First-principles data

1. YRh₃ (P6₃/mmc), r2SCAN-relaxed structure: LAK + Boltzmann transport with a constant mean free path (remark: not checked against measurements) orbital magnetoresistance with the field perpendicular to the current (three-axis average, field × mean free path = 100 T nm) 3.7 %, orbital magnetoresistance with the field perpendicular to the current (three-axis average, field × mean free path = 1000 T nm) 66 %, relative resistivity change from orbital motion in a longitudinal magnetic field, averaged over three axes at Bℓ = 100 T nm 1.4 %, relative resistivity change from orbital motion in a longitudinal magnetic field, averaged over three axes at Bℓ = 1000 T nm 16 %
2. an isolated pair of neutral H and Ge atoms, lowest electronic state found, head-on collision, by centre-of-mass energy: scalar-relativistic MP2 (remark: not checked against measurements) minimum interatomic separation R_min in a collision at 1 eV 1.091 Å, minimum interatomic separation R_min in a collision at 3 eV 1.017 Å, minimum interatomic separation R_min in a collision at 10 eV 0.866 Å, minimum interatomic separation R_min in a collision at 30 eV 0.671 Å, minimum interatomic separation R_min in a collision at 100 eV 0.4436 Å, minimum interatomic separation R_min in a collision at 300 eV 0.2885 Å